Computed values

B3LYP-D4/C-PCM gives the third transition state in the aqueous cleavage of the Si-O bond of Si(OH)3-OB(OH)2 (a cluster model of borosilicate glass) by H3PO4 with H3O⁺ (3 further explicit waters, etchant at 1 mol/L, its parts already together, associative path; at this point: Si-O breaks) a Si-O bond distance (bond to the leaving group) of 2.360 Å and an imaginary frequency magnitude of 93 cm-1. HSE predicts that interstitial B in beta-Si3N4 [P63/m] (remark: a lower state may be missing; the guest may have taken a host atom's site; the host's gap may be too narrow; this method missed its lab check) has a charge-state transition level (0/+) referenced to the VBM of 3.48 eV and a donor ionization energy (0/+) of 2.28 eV. r²SCAN gives Ge_As at the As core of the perfect 60° dislocation in gallium monoarsenide (GaAs) [F-43m] (Burgers vector 1/2⟨110⟩, line along ⟨110⟩, glide plane (111), core structure: glide set, with a 5/7 ring and a single period, one defect per 16.0 Å of line) (remark: this method missed its lab check in Si; includes the potential of a charged line, which depends on the cell) a dislocation binding energy for a Fermi level 0.16 eV above the valence band maximum, positive if attractive of 1.28 eV and a dislocation binding energy for a Fermi level 0.72 eV above the valence band maximum, positive if attractive of 0.23 eV. transition-state theory on RPBE with r2SCAN+rVV10's prefactor gives a single Re adatom on Ta(110) (remark: the same calculation in r2SCAN+rVV10 missed its lab check on barriers) a k_hop per path along the easiest direction (T = 25 °C) of 0.0061 s⁻¹, a k_hop per path along the easiest direction (T = 100 °C) of 5.0 s⁻¹, a k_hop per path along the easiest direction (T = 250 °C) of 11000 s⁻¹ and a k_hop per path along the easiest direction (T = 400 °C) of 740000 s⁻¹. HSE gives the W_Hf–Lu_Hf pair in m-hafnium(IV) oxide (charge 0, spin 1/2, about C1 symmetry, nucleus: O with 1 W at 2.12 Å and 3 Hf at 2.17 to 2.27 Å, 2.12 Å from the atom with the most spin) an isotropic ¹⁷O hyperfine constant A_iso of -0.32 MHz, a uniaxial hyperfine constant b of the oxygen-17 nucleus (A∥ = a + 2b) of -4.93 MHz, a ¹⁷O quadrupolar coupling constant CQ of -2.42 MHz, a quadrupolar asymmetry parameter ηQ of 0.22, a spin-up minus spin-down electron count in the atom's Voronoi cell of 0.037 electrons and a PAW-sphere p spin population of the atom of 0.012 electrons. DD-r2SCAN gives the point defect Se_O in m-zirconium(IV) oxide (O site type: 3 × Zr at mean 2.09 Å, spin polarization 1 μB at q = +1 and 0 μB at q = 0) (remark: it has rearranged away from the named sites; one charge is never the lowest (negative U); such values missed their lab check) a PL FWHM (0 K, electron capture, initial charge +1) of 0.56 eV. PBE0-D3(BJ)/SMD//B3LYP-D4 predicts that In–As bond oxidation in InCl2(H2O)-AsH2 (InAs cluster model) by aqueous H2O2 (+3 explicit H2O, 1 M etchant, 1-step oxidation, alternative to the lowest route found) (remark: this method missed its lab check; a closed shell was kept, though an open one is lower; the metal has fewer neighbors than in many solids, so may react far more easily than its film; the metal may hold too few waters; ωB97M-V's barriers on metals are below measured ones) has a ΔG‡(25 °C, largest rise from reactants or any earlier minimum) of 108.8 kJ/mol. G0W0@ωB97X-D3(BJ)//ωB97X-D3(BJ) gives gaseous Ga(MeCp)Me (name: methyl(methylcyclopentadienyl)gallium) (remark: not checked against measurements) a negative of the energy of occupied level 1 relative to vacuum, counted from the highest, degenerate levels grouped of 6.8 eV, a negative of the energy of occupied level 2 relative to vacuum, counted from the highest, degenerate levels grouped of 8.1 eV, a negative of the energy of occupied level 3 relative to vacuum, counted from the highest, degenerate levels grouped of 8.5 eV, a negative of the energy of occupied level 4 relative to vacuum, counted from the highest, degenerate levels grouped of 8.7 eV, a negative of the energy of occupied level 5 relative to vacuum, counted from the highest, degenerate levels grouped of 10.6 eV and a negative of the energy of occupied level 6 relative to vacuum, counted from the highest, degenerate levels grouped of 11.4 eV. ωB97X-D3(BJ) predicts that the gas-phase silylation TaH3Cp2 + SiH4 → TaH2(SiH3)Cp2 + H2 has a Ta–Si internuclear separation for the new bond in the first-listed product of 2.58 Å, a MBO(Ta–Si) for the new bond in the first product of 0.92, a charge on Ta in the first product from Hirshfeld population analysis of 0.25 e, a newly formed H–H bond length in the second product of 0.76 Å and a MBO of the newly formed H–H bond in the second product of 1.00. rev-vdW-DF2 on r2SCAN+rVV10 geometries predicts that the reaction Si-Si + H2S → Si-SH + H-Si of one molecule with one Si-Si bond in amorphous Si:H at 10 at.% H concentration (cell composition H12Si108) (for cleavage of one 2.35 Å bond selected for a low saddle-point energy, between the attacked Si (bonded to 4 Si) and the leaving Si (bonded to 4 Si, at 99°, 104° and 119° to the bond)) (remark: barely checked against measurements; a learned potential made the glass; some cells of the glass have a lower form; probably about 0.2 eV too low, to judge by coupled cluster on molecules; the highest of 2 saddles) has a TS energy (relative to the isolated molecule and bare glass) of 0.25 eV. LC-ωPBE-D3(BJ)/SMD//B3LYP-D4 predicts that H3PO4-mediated Si–N bond cleavage in the Si(OH)3-NHSi(OH)3 cluster model of SiN_x in water (1 M etchant, 3 more waters treated explicitly, associative channel) (remark: this method missed its lab check; in ωB97M-V/SMD it lies below a neighboring minimum, so is no barrier from that side) has a Gibbs free energy of the second transition state (H transfer) relative to the separated reactants at 25 °C of 9.6 kJ/mol. HSE06 on r2SCAN geometries predicts that a Zn atom (bonded to 4 O; 2.49 Å from the defect) at an O vacancy holding two H (charge 0; as two H on metals; the missing O was bonded to 2 Ga and 1 Zn; nearest metals Ga at 1.7 Å, Ga at 1.9 Å, Zn at 2.0 Å, Zn at 3.0 Å and Ga at 3.1 Å) in amorphous Ga-Zn oxide (Ga:Zn = 2:1) (remark: such values missed their lab check; a learned potential made the glass) has a QCC C_Q for Zn-67 of 27.6 MHz. r2SCAN on HSE06 geometries predicts that the Si_B–O_N pair in hexagonal boron nitride (at the measured lattice, charge +1, spin 1/2, about Cs symmetry, nucleus: Si with 2 N at 1.68 Å and 1 O at 1.75 Å, part of the defect and with the most spin) (remark: the isotropic part lacks core polarization) has a Si-29 contact hyperfine constant of -1114 MHz and an anisotropic part b of the silicon-29 hyperfine interaction (where A∥ = a + 2b) of -62.0 MHz. r²SCAN gives an O atom (bonded to 1 Ga and 3 Zn; 2.95 Å from the defect) at an O vacancy holding one H (charge +1; as H on metal; the missing O was bonded to 2 Ga and 1 Zn; nearest metals Ga at 1.5 Å, Ga at 2.1 Å, Zn at 2.3 Å, Ga at 3.3 Å and Ga at 3.4 Å) in a-Ga-Zn-O (cation ratio Ga:Zn = 1:1) (remark: such values missed their lab check; a learned potential made the glass) a C_Q(¹⁷O) of 1.54 MHz and a ηQ of 0.39. r2SCAN with HSE06 band edges gives the point defect Ca_Al in magnesium aluminium oxide spinel (atoms exchanged with reservoirs of the pure elements) (remark: not converged with the cell's size; not checked against measurements) a formation energy ΔEf with the Fermi level at the center of the bandgap of 2.61 eV and a lowest-formation-energy charge state at midgap of -1 e. r²SCAN predicts that an In atom (neighbours O at 2.12, 2.12, 2.15, 2.16 and 2.23 Å; nearest metal Zn at 3.19 Å; 3.91 Å from the defect) at an O vacancy with one H 3.8 Å away (charge 0; as H on metal; the missing O was bonded to 1 In and 2 Zn; the metals nearest to the vacant site are Zn at 1.8 Å, In at 1.9 Å, Zn at 2.1 Å, Zn at 2.5 Å and Zn at 3.2 Å) in low-density amorphous InGaZnO4 (5.24 g/cm³) (remark: not checked against measurements; a learned potential made the glass; this method's Ga and In couplings were 30 to 70% too small in two measured radicals; the isotropic part lacks core polarization; this form is never the stable one in HSE06) has a Fermi contact term for ¹¹⁵In of 74.3 MHz, a smallest-magnitude principal value of the ¹¹⁵In hyperfine tensor of 72.3 MHz, a ¹¹⁵In A-tensor principal value (middle by absolute value) of 72.5 MHz and a largest-magnitude principal value of the ¹¹⁵In hyperfine tensor of 77.9 MHz. r²SCAN gives NbAl3 [I4/mmm] (D022 structure, in shear on (110) along [1-11], other stresses relaxed) a stiffness of the softest long-wavelength acoustic mode at a shear strain of 21% of 1.1 GPa. HSE06 on r2SCAN geometries gives an O atom (bonded to 2 In and 2 Zn; 3.16 Å from the defect) at an O vacancy with one H 2.4 Å away (charge -1; as H on metal; the missing O was bonded to 2 In and 2 Zn; the metals nearest to the vacant site are In at 1.8 Å, Zn at 2.2 Å, In at 2.4 Å, Zn at 2.4 Å and Zn at 3.5 Å) in a-In-Zn-O (cation ratio In:Zn = 1:2) (remark: such values missed their lab check; a learned potential made the glass; it may ionize in a larger cell; metals trap two of the electrons, and in HSE06 such forms are almost never as stable as charge +1) a C_Q(¹⁷O) of 1.07 MHz. optB86b-vdW on r2SCAN geometries gives Pt diffusion via vacancies in ruthenium monosilicide (RuSi) [Pm-3m] (occupying the Ru lattice site, associated with a missing Ru atom) (remark: the same calculation in r2SCAN missed its lab check; may not be converged with the cell's size; an upper bound) an activation energy of diffusion at a fixed vacancy concentration of 3.43 eV. harmonic transition-state theory on rev-vdW-DF2 gives CH3CCH* → CH3CC* + H*, Al/Cu-terminated η2-CuAl(001), axes b < c < a (remark: this method missed its lab check on barriers) a log₁₀ of the forward rate constant kf (s⁻¹) at 200 °C of -2.3, a log₁₀ of the forward rate constant kf (s⁻¹) at 300 °C of 0.4, a log₁₀ of the forward rate constant kf (s⁻¹) at 400 °C of 2.3, a 300 °C reverse rate constant per site at unit coverages, log10(k/s⁻¹) of 5.3 and a log10 of the reaction probability per incident gas molecule at 300 °C of -0.3. r2SCAN with semicore states gives an O atom (bonded to 2 In and 2 Ga at 1.87 to 2.33 Å) in a-In-Ga-O (cation ratio In:Ga = 2:1) (quenched sample no. 4, free of defects) (remark: such values missed their lab check; a learned potential made the glass) a C_Q(¹⁷O) of -2.64 MHz. r²SCAN predicts that Ca on Al's site next to Zr on Al's site in alpha-Al2O3 [R-3c] (charge 0, atom: Ca with 6 O at 2.06 to 2.36 Å, part of the defect) has a net Bader charge on Ca in the ground state of 1.49 e. r2SCAN+rVV10 predicts that In-substituted SrHfO3 perovskite (2 In replacing Hf, 1 O vacancy, 8-f.u. cell) (most stable configuration found, stress-free, Pm symmetry) (remark: not checked against measurements) has a mean bond distance around Sr of 2.670 Å, a shortest Sr–X bond (X = any bonded atom) of 2.420 Å, a CN_eff(Sr) of 7.6, a maximum displacement of strontium atoms from their ideal sites of 0.22 Å, a mean bond distance around Hf of 2.079 Å and a shortest Hf–X bond (X = any bonded atom) of 2.065 Å. PBEsol at r2SCAN's lattice gives the P_Si–B_Si pair in 3C-carborundum (3C polytype, charge 0, Cs symmetry, local vibrational mode: the 2nd highest of 4, mostly of atoms other than the defect's P and B, in a phonon gap) (remark: its lab check passed, but had no case like this) a harmonic vibrational wavenumber of 710 cm-1.